## amorphous In-Ga-Zn-O (In:Ga:Zn = 1:3:2), Ga atom (bonded to 4 O; 3.37 Å from the defect) at interstitial H (charge -1; as a hydroxyl; nearest metals Zn at 2.4 Å, In at 2.7 Å, Ga at 2.7 Å, Zn at 2.7 Å and In at 2.8 Å)
r2SCAN results
remark: such values missed their lab check; a learned potential made the glass; metals trap two of the electrons, and in HSE06 such forms are almost never as stable as charge +1; includes a lasting rearrangement of the glass
NQCC C_Q for Ga-71: 20.2 MHz
asymmetry η$_Q$ of the quadrupole coupling tensor: 0.32

## non-crystalline Ga-Zn oxide of metal composition Ga:Zn = 1:1, Ga atom (bonded to 4 O; 2.52 Å from the defect) at interstitial H (charge -1; as a hydroxyl; nearest metals Ga at 2.4 Å, Ga at 2.5 Å, Zn at 2.5 Å, Ga at 2.7 Å and Ga at 2.9 Å)
LAK on r2SCAN geometries results
remark: such values missed their lab check; a learned potential made the glass; metals trap two of the electrons, and in HSE06 such forms are almost never as stable as charge +1; includes a lasting rearrangement of the glass; the sign means little, as η is near 1
NQCC C_Q for Ga-71: -19.2 MHz